Calculated properties

When an O atom (bonded to 4 In; 2.76 Å from the defect) at an O vacancy holding one H (charge -1; as H on metal; the missing O was bonded to 4 In; nearest metals In at 1.6 Å, In at 2.0 Å, In at 2.3 Å, In at 2.7 Å and In at 3.8 Å) in amorphous 4:1:1 indium-gallium-zinc oxide is calculated with r²SCAN (remark: such values missed their lab check; a learned potential made the glass; it may ionize in a larger cell; metals trap two of the electrons, and in HSE06 such forms are almost never as stable as charge +1), the oxygen-17 quadrupolar coupling C_Q is 3.15 MHz and the asymmetry parameter of the nuclear quadrupole interaction is 0.58.

We ran r²SCAN on vanadium on the Ti site in tetragonal strontium titanate (μ_tot(q = +1) = 0 μB, μ_tot(q = 0) = 1 μB) (remark: depends on the cell's size; may include a distortion of the host itself; such energies were too low in their lab check) and found that its vertical absorption energy for exciting an electron from the defect at charge 0 to the conduction band is 1.52 eV and its vertical optical emission energy, defect to valence band, charge 0 before capture is 0.78 eV.

We ran rev-vdW-DF2 on MoO(PhEt) adsorbed on Mo(321) precovered with 13.2 O per nm² (1.67 nm² cell, PhEt: ethylbenzene) (remark: the layer has a lower arrangement that the search missed) and found that its Bader charge on the adsorbate (net) is -0.31 e, its adsorption-induced work function change is -0.96 eV and its top harmonic vibrational frequency of the adsorbed species is 3118 cm-1.

We ran optB88-vdW//rev-vdW-DF2 on a CH3 adsorbate on Al-terminated Al3Ti(110) bearing 10.0 Cl atoms nm⁻² (1.4 nm² surface supercell) (remark: the same calculation in rev-vdW-DF2 missed its lab check on clean surfaces; the surface itself rearranges; the layer rearranges into a lower form than its reference; an adsorbed state may be short-lived; may include a further rebuilding of the surface) and found that its adsorption energy E_ads (negative = bound) is -1.32 eV and its change in adsorbate binding energy from the clean surface (positive = weakened, negative = strengthened) is 0.63 eV.

When interstitial H near the interface of SiO2 on relaxed Si0.75Ge0.25(001) (0.2 Å into the Si0.75Ge0.25 from interface 1, 2 Si neighbours at charge +1, 1 Si at charge -1) is calculated with HSE06 (remark: one site in one model), the spin-only total magnetic moment of the supercell, charge state 0 is 1 μ_B, the shortest bond distance from the H atom, to a neighbouring Si, charge state 0 is 1.487 angstrom, the IAO charge of the H atom, charge state 0 is -0.18 e and the Hirshfeld spin population of the most spin-polarized atom, Si, charge state 0 is 0.44 μ_B.

When SiH3Cl(ads) → SiH3(ads) + Cl(ads) on Si-terminated NbSi2(10-12), CH3O-precovered at 7.8 nm⁻² (1.53 nm² surface supercell) is calculated with harmonic transition-state theory on r2SCAN+rVV10//rev-vdW-DF2 (remark: the same calculation in rev-vdW-DF2 missed its lab check on clean surfaces' barriers; the saddle has no imaginary mode on a rigid slab; the surface itself rearranges; the layer rearranges into a higher form than its reference, and a lower one may exist; the barrier may be too low, as DFT didn't follow the whole path), the log10(s_r) at 300 °C, with s_r the reactive sticking coefficient without blocking by the layer is -19.3.

We ran r2SCAN+rVV10//rev-vdW-DF2 on the SiH3Cl* → SiH2Cl* + H* step on CsCl-type RuSi(110) with Ru/Si termination and a PF3 precoverage of 3.1 nm⁻² (0.97 nm² surface supercell) (remark: not checked against measurements; it may split as it lands) and found that its ΔE of reaction with adsorbates at infinite separation is -0.22 eV.

When a surface Co atom (bonded to 9 Co, and to S of the adsorbate; 0.1 Å above the adsorbate-free surface's top heavy atom; one of 3 alike) beside reacted SOCl2 (split into S (on Co), O (on Co) and 2 × Cl (on Co)) on pristine Co(0001) (at a coverage of 1.19/nm²) is calculated with PBEsol ΔSCF on r2SCAN+rVV10 geometries (remark: its calibration, in a metal, may not carry over; other products may be lower; about the mean of a spin-split line), the Co 2p3/2 BE (vs. E_F, one-point calibration to experiment) is 778.22 eV.

When one Cl2 molecule in OSG (SiCOH) with one methyl group per Si atom (modeled as Si22C22O33H66) (diffusion bottleneck in a single cell, its center 1.17 Å from the closest atom of the guest-free glass, closest contact d(Cl–H) = 2.51 Å) is calculated with r2SCAN+rVV10 (remark: the glass is a bond-switching model; for the intact gas, which may also react with the glass; one of the path's saddles is unconfirmed, so the barrier may be too low; the top is approximate, as no saddle converged), the hopping distance for the barrier crossing is 4.9 angstrom, the max net atomic shift over the hop (glass atoms only) is 3.3 angstrom, the hopping barrier for that one jump from its shallower minimum, using coarser settings is 0.25 eV and the activation energy for that single hop out of the deeper well (coarser computational settings) is 0.77 eV.

When W substituting for Al at the Σ3 (111)[1-10] symmetric tilt grain boundary in CsCl-type RuAl (1.62 solute atoms per nm²) is calculated with RPBE (remark: not checked against measurements; the solute's site lies off the boundary plane), the segregation energy at the most favorable site relative to the corresponding bulk RuAl site, negative if segregating is 0.60 eV.

We ran HSE06 + transition-state theory with a kT/h prefactor on the •C≡Si3 defect near the SiO2/4H-SiC(1-100) interface (1.2 Å into the 4H-SiC from interface 2, total charge 0, reaction: C• + H2 → C-H + H) (remark: one path at one site in one model; this method missed its lab check) and found that its common logarithm of the forward rate coefficient in s⁻¹, with zero-point correction, at 125 °C is 3.4, its common logarithm of the forward rate coefficient in s⁻¹, with zero-point correction, at 400 °C is 7.5, its log10 of the ZPE-corrected reverse rate constant in s⁻¹ at 125 °C is 5.0 and its log10 of the ZPE-corrected reverse rate constant in s⁻¹ at 400 °C is 8.5.

When Cl on the N site (Cl_{N}) in 2H-aluminum nitride (μ_tot(q = +2) = 0 μB, μ_tot(q = +1) = 1 μB) is calculated with HSE06 (remark: such energies were too low in their lab check), the vertical absorption energy for exciting an electron from the defect at charge +1 to the conduction band is 2.28 eV and the vertical optical emission energy, defect to valence band, charge +1 before capture is 3.32 eV.

We ran DD-RSH-CAM on Si on the Al site (Si_{Al}) in normal spinel magnesium aluminate and found that its minimum Si–O interatomic distance in charge state +1 is 1.80 angstrom, its off-centre displacement of the Si atom at charge +1 is 0.00 angstrom, its minimum Si–O interatomic distance in charge state -1 is 1.77 angstrom and its off-centre displacement of the Si atom at charge -1 is 0.11 angstrom.

We ran rev-vdW-DF2//r2SCAN+rVV10 on a neutral Y atom on Al's site in clean AlN(000-1)-(2×2) with Al adatoms (surface cell area 1.00 nm²) (remark: r2SCAN+rVV10 missed its lab check) and found that its E_seg (layer 6 → adatom site), negative if favorable is -3.12 eV, its segregation energy, 6th atomic layer → 2nd atomic layer (negative = favourable) is -2.32 eV and its E(layer 4) − E(layer 6) is -0.06 eV.

When an H atom (of a hydroxyl; nearest O at 0.983 and 1.85 Å; its O has Zn at 1.98 Å (which has 4 O), Zn at 2.15 Å (5 O), In at 2.33 Å (6 O)) at interstitial H (charge +1; as a hydroxyl; nearest metals Zn at 2.4 Å, Zn at 2.4 Å, Zn at 2.5 Å, In at 2.8 Å and Ga at 2.8 Å) in amorphous 1:3:6 indium-gallium-zinc oxide is calculated with HSE06 on r2SCAN geometries (remark: such values missed their lab check, which had only other elements; a learned potential made the glass; includes a lasting rearrangement of the glass), the ²H C_Q is 0.239 MHz and the asymmetry parameter of the nuclear quadrupole interaction is 0.05.

When W(CH3)6(ads) → W(CH2)(CH3)5(ads) + H(ads) on Si-terminated tetragonal WSi2(112), CH3-precovered at 4.8 nm⁻² (1.24 nm² surface supercell) is calculated with optB88-vdW//rev-vdW-DF2 (remark: the same calculation in rev-vdW-DF2 missed its lab check on clean surfaces' barriers; a lower path, on which other bonds change too, may exist), the barrier height from the adsorbed reactant to the transition state is 2.24 eV and the energy of the activated complex relative to the reactant in the gas phase is 1.74 eV.

When the HO2⁻-mediated cleavage of the Si-N bond of the silicon nitride cluster model Si(NH2)(OH)2-NH2 in water, the O-O bond of HO2⁻ staying intact (extra explicit waters: 3, etchant: 1 M, mechanism: associative) is calculated with ωB97M-V/SMD//B3LYP-D4 (remark: this method missed its lab check), the ΔG_RC relative to isolated reactants (T = 25 °C) is 12.8 kJ/mol, the G_rel of the 1st TS (forming Si–O bond, 25 °C, zero at separated reactants) is 31.2 kJ/mol, the G(first intermediate, adduct) − G(separated reactants) at 25 °C is 15.7 kJ/mol, the Gibbs free energy change from the isolated reactants to the second transition state (involving 2 H transfers) at 25 °C is 32.9 kJ/mol, the G(INT2, adduct) − G(separated reactants) at 25 °C is -1.4 kJ/mol and the ΔG‡ for Si-N bond cleavage via TS3 measured from the separated reactants at 25 °C is 8.7 kJ/mol.

We ran RPBE on rescaled r2SCAN geometries on S bound to the Si vacancy in zirconium disilicide (Cmcm) (lowest-energy Si site, S coordinated by 8 Si and 4 Zr, vacancy formation energy included, S from H2S with H2 released, Si referenced to the pure element) (remark: not checked against measurements) and found that its energy of solution ΔE_sol (ZPE not included) is 0.93 eV and its ZPE-corrected solution energy (ZPE from r2SCAN) is 0.83 eV.

We ran harmonic transition-state theory on r2SCAN+rVV10//rev-vdW-DF2 on the surface reaction CH3NC(CH2)NCH3* → CH3NC(CH2)NCH2* + H* over θ-CuAl2(101) (Al/Cu termination) (remark: the same calculation in rev-vdW-DF2 missed its lab check on barriers) and found that its log10(k_f/s⁻¹) at 200 °C is 3.9, its log10(k_f/s⁻¹) at 300 °C is 5.5, its log10(k_f/s⁻¹) at 400 °C is 6.7 and its log10 of the reverse rate constant in s⁻¹ at 300 °C, per site at unit coverages is 3.6.

When Ga on Hf's site next to a vacancy of O in HfZrO4 (Pc) (polar orthorhombic phase, Hf and Zr in alternate (001) planes, charge +2, spin 1/2, on the O site with 2 Hf and 1 Zr at a mean 2.11 Å, about C1 symmetry) is calculated with PBEsol on HSE06 geometries, the net unpaired spin on all gallium atoms combined is -0.01 electrons, the net unpaired spin on all hafnium atoms combined is -0.01 electrons, the net unpaired spin on all oxygen atoms combined is 1.03 electrons and the net unpaired spin on all zirconium atoms combined is -0.02 electrons.

We ran harmonic transition-state theory on RPBE//rev-vdW-DF2 on loss of SiH3 from adsorbed Si3H8, giving SiH3SiH2* and SiH3*, on Si-terminated NiSi2(111) already carrying 7.8 CO per nm² (1.15 nm² surface supercell) (remark: the layer has a lower arrangement that the search missed; counts from the reactant's rearranged layer; the top may be too high, as its layer is in a higher form than the reactant's; the layer is metastable; only an estimate, as no saddle converged) and found that its log10(s_r) at 300 °C, with s_r the reactive sticking coefficient without blocking by the layer is -31.0.

We ran PBE0-D3(BJ)/SMD//B3LYP-D4 with no outer waters on the aqueous half-reaction [WO2F2(OH)(H2O)]⁻ + H⁺ + e⁻ ⇌ [WOF2(OH)2]⁻ + H2O (remark: the same calculation in ωB97M-V/SMD missed its lab check; the method's mean absolute error on like measurements is 0.38 V) and found that its standard reduction potential vs. SHE is -0.49 V.

When the reaction Ni* + 2 F* + 2 H(Me2amd)(g) → Ni vacancy + Ni(Me2amd)2(g) + 2 HF(g) (Me2amd = N,N'-dimethylacetamidinate) at a top Ni atom (originally bonded to 5 F) on NiF2(110) facet (surface unit cell of 1.20 nm²) is calculated with RPBE//r2SCAN+rVV10 (remark: r2SCAN+rVV10 missed its lab check on which materials etch), the overall ΔE per removed atom is 2.11 eV.

When Re on the Pb site (Re_{Pb}) in antiferroelectric lead zirconate (at the 4h position with 8 O nearest neighbours, average bond length 2.73 Å) is calculated with HSE06, the minimum Re–O interatomic distance in charge state +2 is 1.99 angstrom, the off-centre displacement of the Re atom at charge +2 is 0.60 angstrom, the minimum Re–O interatomic distance in charge state 0 is 2.00 angstrom, the off-centre displacement of the Re atom at charge 0 is 1.31 angstrom, the minimum Re–O interatomic distance in charge state -2 is 2.05 angstrom and the off-centre displacement of the Re atom at charge -2 is 1.48 angstrom.

We ran harmonic transition-state theory on RPBE//rev-vdW-DF2 on the reaction Si3H8* → SiH3SiH2* + SiH3* on Ni-terminated δ-Ni2Si(100) (axes b < a < c) precovered with 5.7 Cl per nm² (1.05 nm² cell) (remark: an adsorbed state may be short-lived; it may split as it lands; only an estimate, as no saddle converged) and found that its log10(k_f/s⁻¹) at 200 °C is -1.7, its log10(k_f/s⁻¹) at 300 °C is 0.7 and its log10(k_f/s⁻¹) at 400 °C is 2.4.

When a Zn atom (bonded to 5 O; 2.01 Å from the defect) at an O vacancy (charge +2; the missing O was bonded to 2 Ga and 1 Zn; nearest metals Zn at 2.0 Å, Ga at 2.2 Å, Ga at 2.9 Å, Zn at 3.3 Å and Ga at 3.5 Å) in amorphous Ga-Zn-O with Ga:Zn = 1:1 is calculated with HSE06 on r2SCAN geometries (remark: such values missed their lab check; a learned potential made the glass), the C_Q(⁶⁷Zn) is -16.1 MHz.

We ran HSE06 on Bi on Si's site in Si2N2O (Cmc21) (charge 0, spin 1/2, about C1 symmetry, nucleus: Bi with 1 O at 2.10 Å and 3 N at 2.10 to 2.12 Å, part of the defect, 2.1 Å from the atom with the most spin) (remark: the isotropic part lacks core polarization) and found that its ²⁰⁹Bi isotropic hyperfine parameter a is 19655 MHz and its anisotropic ²⁰⁹Bi hyperfine constant b (A∥ = a + 2b) is 78.4 MHz.

We ran r2SCAN+rVV10 on polar orthorhombic (Pca21) HfO2 with Sn on 6.25% of the cation sites ((111) thin film, +2% epitaxial strain, one Hf30Sn2O64 SQS supercell, lowest unconstrained path found for ferroelectric switching of 32 f.u.) (remark: not checked against measurements) and found that its ΔE_sw (switching barrier) is 41.1 meV per formula unit.

We ran r²SCAN on an O atom (bonded to 3 In and 1 Zn; 3.41 Å from the defect) at an O vacancy with one H 2.0 Å away (charge -1; as H on metal; the missing O was bonded to 1 In and 2 Ga; the metals nearest to the vacant site are In at 1.5 Å, Ga at 2.0 Å, Ga at 2.6 Å, Zn at 3.3 Å and Ga at 3.4 Å) in amorphous 2:3:1 indium-gallium-zinc oxide (remark: not checked against measurements; a learned potential made the glass; it may ionize in a larger cell; metals trap two of the electrons, and in HSE06 such forms are almost never as stable as charge +1; without the cell's charged background, about 0.2 eV higher per unit of positive charge; with the core hole its sign may differ) and found that its initial-state O 1s core-level binding energy shift relative to the O average in the defect-free film is 0.18 eV and its defect-induced initial-state shift in the O 1s binding energy of the same atom is -0.38 eV.

When a polar Pca2_1 ZrO2(111) slab between the (0001) faces of two ruthenium electrodes shorted together (6 cation planes thick, hcp Ru strained to fit the film, abrupt single-domain model, polarization counted from cubic fluorite, with 1/2 O removed for each outermost cation at its top interface, polarized away from the top interface) is calculated with r2SCAN+rVV10 (remark: not checked against measurements), the out-of-plane electric field in the film (negative when opposite to the polarization) is 2.7 MV/cm.

When the Al-Cu pair (Al_{Si}–Cu_{i}) in quartz (silica) (P3_221) (net charge 0 e) is calculated with r²SCAN, the Bader partial charge q on one silicon atom lying 4.0 Å from the defect center is 3.25 e and the Bader partial charge q on one silicon atom lying 4.1 Å from the defect center is 3.25 e.

We ran TASK on a single oxygen vacancy near the interface between (100)-oriented orthorhombic HfO2 and the amorphous Al2O3 beneath it (d = 0.1 Å from interface 2 into the orthorhombic HfO2 layer, nearest neighbours 1 Al, 2 Hf) (remark: one site in one model; a metastable level in HSE06; includes a wider rearrangement of the stack; the same calculation in HSE06 missed its lab check) and found that its E(-1/-2) − E_v, orthorhombic HfO2 is 5.18 eV.